DFT results

Compound & System & Method & Remark & Result \\
\hline
an isolated pair of neutral Li and Cr atoms & lowest electronic state found, positive if the Cr end is positive & scalar-relativistic r2SCAN & - & μ(R = 0.7 Å) 2.77 D; μ(R = 0.8 Å) 2.60 D; μ(R = 0.9 Å) 2.26 D; μ(R = 1 Å) 1.81 D; μ(R = 1.1 Å) 1.25 D; μ(R = 1.2 Å) -1.29 D \\
interstitial H in the +1 charge state bonded to N at a (11$\bar{2}$0) 180° domain wall in wurtzite-phase AlN & armchair inversion domain wall, charge state q = +1, areal defect density 1/(107 Å²), flat-wall motion & PBEsol on r2SCAN+rVV10 geometries & not checked against measurements; the defect partly reverses its neighbours; uncorrected for its images' field, which can attract the wall & ΔE‡ of the domain-wall step through the defect, easier direction 2.178 eV; energy barrier for the domain wall to step through the defect in the harder direction 2.178 eV; ΔE$_{barrier}$ for the DW to pass the defect, overall, easier direction 2.368 eV; overall migration barrier of the domain wall past the defect in the harder direction 2.369 eV \\
Gd-doped wurtzite Al$_{0.83}$Sc$_{0.17}$N with Gd on 12.5% of cation sites & relaxed lattice parameters and positions (zero stress), one Al$_{34}$Sc$_8$Gd$_6$N$_{48}$ SQS, no configurational averaging & PBEsol & - & basal-plane static dielectric constant at fixed strain 10.32; static dielectric tensor component ε$_{33}$ at fixed strain 13.76 \\
hydrogenated a-SiC containing 42 atom % H (Si$_{40}$C$_{44}$H$_{60}$ supercell) & one CO molecule, energetically preferred site in one glass model, centered 2.3 Å from the nearest atom of the unperturbed network, closest approach C–H at 2.46 Å & PBE0-D3(BJ) on r2SCAN+rVV10 geometries & not checked against measurements; the glass is a bond-switching model; for the intact gas, which may also react with the glass & energy of solution from the gas phase (negative if energetically favourable) -0.09 eV \\